DFT results

MEAM (force field) gives MnCo4Ni3 (P-4m2) (-0.8% biaxial strain in the (100) plane) an E_strain of 1.110 meV atom⁻¹ and an avg. in-plane stress (+ = tension) of -2.020 GPa.

rev-vdW-DF2 gives Mo4S4SeTe3 (P3m1) (-0.5% biaxial strain in the (0001) plane) an E_strain of 0.752 meV atom⁻¹ and an avg. in-plane stress (+ = tension) of -1.051 GPa.

MACE-MPA-0 (machine-learned potential) predicts that HfFe6Ge6-type LuMn6Sn6 (+1% biaxial strain in the (0001) plane) has an E_strain of 1.734 meV atom⁻¹ and an avg. in-plane stress (+ = tension) of 1.485 GPa.

EAM (force field) gives AlCu (P-1) (-2% uniaxial strain along [001]) an E_strain of 2.385 meV atom⁻¹ and a uniaxial tensile stress (negative in compression) of -2.331 GPa.

PBEsol gives Ba2ZrSnO6 (P4/mmm) (+2.4% biaxial strain in the (110) plane, other dimensions held) an E_strain of 17.44 meV atom⁻¹ and an avg. in-plane stress (+ = tension) of 7.998 GPa.

PBEsol gives Ta3Nb3AsP5 (Cm) (-3.6% uniaxial strain along [001], other dimensions held) an E_strain of 24.16 meV atom⁻¹ and a uniaxial tensile stress (negative in compression) of -13.76 GPa.

PET-OMAD-S (machine-learned potential) predicts that LaAgPb5 (P4/mmm) (+1.5% biaxial strain in the (001) plane) has an E_strain of 1.362 meV atom⁻¹ and an avg. in-plane stress (+ = tension) of 0.493 GPa.

LDA predicts that cubic barium zirconate (Pm-3m) (+2.4% uniaxial strain along [111], other dimensions held) has an E_strain of 7.039 meV atom⁻¹ and a uniaxial tensile stress (negative in compression) of 6.665 GPa.

MACE-MPA-0 (machine-learned potential) gives ordered Ta0.75Nb0.25C (Cmmm) (+3% biaxial strain in the (001) plane) an E_strain of 40.31 meV atom⁻¹ and an avg. in-plane stress (+ = tension) of 18.23 GPa.

r²SCAN predicts that Mg3Zn3Al4N8 (C2) (+3% uniaxial strain along [010], other dimensions held) has an E_strain of 9.034 meV atom⁻¹ and a uniaxial tensile stress (negative in compression) of 8.534 GPa.

r²SCAN predicts that Sn3GeTe3Se (R3m) (-3% biaxial strain in the (0001) plane, other dimensions held) has an E_strain of 15.64 meV atom⁻¹ and an avg. in-plane stress (+ = tension) of -2.719 GPa.

SevenNet-0 (machine-learned potential) predicts that Li2InFeO4 (I-4m2) (+3.6% shear strain between [100] and [001]) has an E_strain of 2.748 meV atom⁻¹ and a shearing stress of 2.358 GPa.

GFN1-xTB (tight binding) gives Ti4AlN3 MAX phase (+2.4% uniaxial strain along [11-20], other dimensions held) an E_strain of 5.808 meV atom⁻¹ and a uniaxial tensile stress (negative in compression) of 7.270 GPa.

PBE predicts that LiCaGaAs2 (P3m1) (-3.6% biaxial strain in the (0001) plane) has an E_strain of 20.80 meV atom⁻¹ and an avg. in-plane stress (+ = tension) of -4.455 GPa.

PBE+D3(BJ) predicts that a nanosheet of GeSSe (+1% biaxial strain in its plane) has an E_strain of 2.346 meV atom⁻¹ and an average in-plane stress (tensile positive) of 1.029 N/m.

r²SCAN predicts that tetragonal perovskite BTO (-2% uniaxial strain along [100]) has an E_strain of 3.696 meV atom⁻¹ and a uniaxial tensile stress (negative in compression) of -4.536 GPa.

SevenNet-0 (machine-learned potential) gives rock-salt NbC (Fm-3m) (+1.6% biaxial strain in the (001) plane) an E_strain of 11.15 meV atom⁻¹ and an avg. in-plane stress (+ = tension) of 9.545 GPa.

PBE predicts that WMoGe2Si2 (Amm2) (+1% biaxial strain in the (001) plane, other dimensions held) has an E_strain of 4.000 meV atom⁻¹ and an avg. in-plane stress (+ = tension) of 4.440 GPa.

PBE gives PbGe5 (C2/m) (+1.5% uniaxial strain along [100]) (remark: doubtful) an E_strain of 1.398 meV atom⁻¹.

MACE-MPA-0 (machine-learned potential) gives Bi2FeAlO6 (R3) (-0.75% biaxial strain in the (0001) plane) an E_strain of 1.385 meV atom⁻¹ and an avg. in-plane stress (+ = tension) of -2.393 GPa.

PBE predicts that A15 Nb3Sb (-3.6% biaxial strain in the (001) plane) has an E_strain of 57.41 meV atom⁻¹ and an avg. in-plane stress (+ = tension) of -14.55 GPa.

PBEsol predicts that GeSi2 (Cm) (+2% uniaxial strain along [010]) has an E_strain of 3.768 meV atom⁻¹ and a uniaxial tensile stress (negative in compression) of 2.858 GPa.

PBEsol predicts that Li2AgCl3 (Immm) (+2.4% biaxial strain in the (100) plane) has an E_strain of 4.030 meV atom⁻¹ and an avg. in-plane stress (+ = tension) of 1.569 GPa.

PET-MAD-S 1.6 (machine-learned potential) gives BaSb2 (P21/m) (+3% uniaxial strain along [010]) an E_strain of 4.102 meV atom⁻¹ and a uniaxial tensile stress (negative in compression) of 1.222 GPa.

PET-OMat-S (machine-learned potential) gives ordered Zr0.75Ti0.25O2 (I-42m) (+2% biaxial strain in the (001) plane) an E_strain of 12.64 meV atom⁻¹ and an avg. in-plane stress (+ = tension) of 8.704 GPa.

MACE-MPA-0 (machine-learned potential) predicts that Co2Pd (P-3m1) (+1.5% biaxial strain in the (0001) plane) has an E_strain of 6.556 meV atom⁻¹ and an avg. in-plane stress (+ = tension) of 5.299 GPa.

MACE-MPA-0 (machine-learned potential) gives sodium disilicate (Na2Si2O5) (Ccc2) (+0.5% biaxial strain in the (001) plane) an E_strain of 0.328 meV atom⁻¹ and an avg. in-plane stress (+ = tension) of 0.725 GPa.

PBE predicts that Cu4SnSiO8 (P2/m) (-3% biaxial strain in the (001) plane) has an E_strain of 15.45 meV atom⁻¹ and an avg. in-plane stress (+ = tension) of -7.799 GPa.

PBE gives Sc3Al2N5 (R-3m) (-1.5% biaxial strain in the (0001) plane) an E_strain of 7.844 meV atom⁻¹ and an avg. in-plane stress (+ = tension) of -8.342 GPa.

PET-OMAD-S (machine-learned potential) gives Pb2NbZrO6 (Fm-3m) (+1.5% uniaxial strain along [110]) an E_strain of 1.102 meV atom⁻¹ and a uniaxial tensile stress (negative in compression) of 1.751 GPa.

PBEsol gives HgZn4S3Se2 (Cm) (+2% biaxial strain in the (0001) plane, other dimensions held) an E_strain of 7.361 meV atom⁻¹ and an avg. in-plane stress (+ = tension) of 2.790 GPa.

Stillinger-Weber (force field) gives zinc-blende cadmium sulphide (F-43m) (-1% uniaxial strain along [111]) an E_strain of 0.869 meV atom⁻¹ and a uniaxial tensile stress (negative in compression) of -1.121 GPa.